Task: estimate the r2SCAN meta-GGA result for ZnCo<sub>3</sub>Sc<sub>4</sub> (No. 123).
Answer: interband part of Im ε(ω) at a photon energy of 3 eV 15 and interband part of Im ε(ω) at a photon energy of 5 eV 7.2

Task: estimate the r2SCAN meta-GGA result for CoMn<sub>2</sub>Si (No. 47).
Answer: interband part of Im ε(ω) at a photon energy of 3 eV 18 and interband part of Im ε(ω) at a photon energy of 5 eV 9.5

Q: What does r2SCAN meta-GGA give for CuNi<sub>2</sub>Ti<sub>2</sub> (No. 127)?
A: The interband part of Im ε(ω) at a photon energy of 0.5 eV is 68, the interband part of Im ε(ω) at a photon energy of 0.75 eV is 46, the interband part of Im ε(ω) at a photon energy of 1 eV is 35, the interband part of Im ε(ω) at a photon energy of 1.25 eV is 25, the interband part of Im ε(ω) at a photon energy of 1.5 eV is 22 and the interband part of Im ε(ω) at a photon energy of 2 eV is 26.

Task: estimate the r2SCAN meta-GGA result for Rh<sub>2</sub>Y<sub>5</sub>Te (No. 140).
Answer: interband part of Im ε(ω) at a photon energy of 3 eV 12 and interband part of Im ε(ω) at a photon energy of 5 eV 7.7

Q: What does r2SCAN meta-GGA give for Fe2TiSi (P4/mmm)?
A: The interband part of Im ε(ω) at a photon energy of 0.5 eV is 5.6, the interband part of Im ε(ω) at a photon energy of 0.75 eV is 6.5, the interband part of Im ε(ω) at a photon energy of 1 eV is 22, the interband part of Im ε(ω) at a photon energy of 1.25 eV is 20, the interband part of Im ε(ω) at a photon energy of 1.5 eV is 19 and the interband part of Im ε(ω) at a photon energy of 2 eV is 24.

Task: estimate the r2SCAN meta-GGA result for AlFe<sub>2</sub>Ge (No. 225).
Answer: interband part of Im ε(ω) at a photon energy of 3 eV 8.1 and interband part of Im ε(ω) at a photon energy of 5 eV 8.3

Q: What does r2SCAN meta-GGA give for GaAgCa<sub>2</sub> (No. 225)?
A: The interband part of Im ε(ω) at a photon energy of 0.5 eV is 74, the interband part of Im ε(ω) at a photon energy of 0.75 eV is 24, the interband part of Im ε(ω) at a photon energy of 1 eV is 11, the interband part of Im ε(ω) at a photon energy of 1.25 eV is 6.1, the interband part of Im ε(ω) at a photon energy of 1.5 eV is 4.9 and the interband part of Im ε(ω) at a photon energy of 2 eV is 5.6.

Task: estimate the r2SCAN meta-GGA result for MgPt4 (Imma).
Answer: interband part of Im ε(ω) at a photon energy of 3 eV 13 and interband part of Im ε(ω) at a photon energy of 5 eV 5.2

Task: estimate the r2SCAN meta-GGA result for Sn<sub>3</sub>Pd<sub>4</sub>Sr<sub>2</sub>As (No. 115).
Answer: interband part of Im ε(ω) at a photon energy of 3 eV 5.8 and interband part of Im ε(ω) at a photon energy of 5 eV 6.9

Task: estimate the r2SCAN meta-GGA result for Ga<sub>3</sub>PtPdRhSc<sub>3</sub> (No. 174).
Answer: interband part of Im ε(ω) at a photon energy of 0.5 eV 52, interband part of Im ε(ω) at a photon energy of 0.75 eV 45, interband part of Im ε(ω) at a photon energy of 1 eV 26, interband part of Im ε(ω) at a photon energy of 1.25 eV 27, interband part of Im ε(ω) at a photon energy of 1.5 eV 20 and interband part of Im ε(ω) at a photon energy of 2 eV 19

Q: What does r2SCAN meta-GGA give for IrRh<sub>5</sub> (No. 12)?
A: The interband part of Im ε(ω) at a photon energy of 3 eV is 16 and the interband part of Im ε(ω) at a photon energy of 5 eV is 3.9.

Task: estimate the r2SCAN meta-GGA result for Sn<sub>3</sub>In (No. 11).
Answer: interband part of Im ε(ω) at a photon energy of 0.5 eV 179, interband part of Im ε(ω) at a photon energy of 0.75 eV 113, interband part of Im ε(ω) at a photon energy of 1 eV 74, interband part of Im ε(ω) at a photon energy of 1.25 eV 58, interband part of Im ε(ω) at a photon energy of 1.5 eV 47 and interband part of Im ε(ω) at a photon energy of 2 eV 27

Q: What does r2SCAN+rVV10 give for NbSe<sub>5</sub> (No. 63)?
A: The interband part of Im ε(ω) at a photon energy of 0.5 eV is 36, the interband part of Im ε(ω) at a photon energy of 0.75 eV is 28, the interband part of Im ε(ω) at a photon energy of 1 eV is 16, the interband part of Im ε(ω) at a photon energy of 1.25 eV is 12, the interband part of Im ε(ω) at a photon energy of 1.5 eV is 12 and the interband part of Im ε(ω) at a photon energy of 2 eV is 7.0.

Task: estimate the r2SCAN+rVV10 result for BiLa<sub>4</sub>As<sub>3</sub> (No. 47).
Answer: interband part of Im ε(ω) at a photon energy of 0.5 eV 8.3, interband part of Im ε(ω) at a photon energy of 0.75 eV 11, interband part of Im ε(ω) at a photon energy of 1 eV 10, interband part of Im ε(ω) at a photon energy of 1.25 eV 9.5, interband part of Im ε(ω) at a photon energy of 1.5 eV 9.8 and interband part of Im ε(ω) at a photon energy of 2 eV 8.2

Q: What does r2SCAN meta-GGA give for ordered Mg<sub>4.5</sub>Zn<sub>0.5</sub>Ga (No. 123)?
A: The interband part of Im ε(ω) at a photon energy of 3 eV is 6.8 and the interband part of Im ε(ω) at a photon energy of 5 eV is 1.1.

Q: What does r2SCAN meta-GGA give for Sn<sub>3</sub>Ti<sub>5</sub>As (No. 193)?
A: The interband part of Im ε(ω) at a photon energy of 3 eV is 16 and the interband part of Im ε(ω) at a photon energy of 5 eV is 12.

Task: estimate the r2SCAN meta-GGA result for SnGa<sub>4</sub>Zn<sub>3</sub>Ca<sub>2</sub> (No. 115).
Answer: interband part of Im ε(ω) at a photon energy of 3 eV 22 and interband part of Im ε(ω) at a photon energy of 5 eV 5.7

Q: What does r2SCAN meta-GGA give for Au<sub>2</sub>Nb<sub>3</sub> (No. 139)?
A: The interband part of Im ε(ω) at a photon energy of 0.5 eV is 111, the interband part of Im ε(ω) at a photon energy of 0.75 eV is 51, the interband part of Im ε(ω) at a photon energy of 1 eV is 31, the interband part of Im ε(ω) at a photon energy of 1.25 eV is 27, the interband part of Im ε(ω) at a photon energy of 1.5 eV is 33 and the interband part of Im ε(ω) at a photon energy of 2 eV is 24.

Task: estimate the r2SCAN meta-GGA result for InAuNb<sub>2</sub> (No. 139).
Answer: interband part of Im ε(ω) at a photon energy of 3 eV 16 and interband part of Im ε(ω) at a photon energy of 5 eV 9.4

Q: What does r2SCAN meta-GGA give for AlAg<sub>8</sub>Ca<sub>3</sub> (No. 160)?
A: The interband part of Im ε(ω) at a photon energy of 3 eV is 5.2 and the interband part of Im ε(ω) at a photon energy of 5 eV is 3.4.

Task: estimate the r2SCAN meta-GGA result for Ti4PdSi (P4/mcc).
Answer: interband part of Im ε(ω) at a photon energy of 0.5 eV 79, interband part of Im ε(ω) at a photon energy of 0.75 eV 49, interband part of Im ε(ω) at a photon energy of 1 eV 44, interband part of Im ε(ω) at a photon energy of 1.25 eV 35, interband part of Im ε(ω) at a photon energy of 1.5 eV 31 and interband part of Im ε(ω) at a photon energy of 2 eV 19

Q: What does r2SCAN meta-GGA give for PdLa<sub>3</sub>O (No. 62)?
A: The interband part of Im ε(ω) at a photon energy of 3 eV is 6.4 and the interband part of Im ε(ω) at a photon energy of 5 eV is 5.9.

Q: What does r2SCAN meta-GGA give for Sn<sub>2</sub>Au<sub>2</sub>Ba (No. 139)?
A: The interband part of Im ε(ω) at a photon energy of 3 eV is 10 and the interband part of Im ε(ω) at a photon energy of 5 eV is 5.8.

Task: estimate the r2SCAN meta-GGA result for Sn<sub>2</sub>GaBa (No. 11).
Answer: interband part of Im ε(ω) at a photon energy of 3 eV 18 and interband part of Im ε(ω) at a photon energy of 5 eV 5.4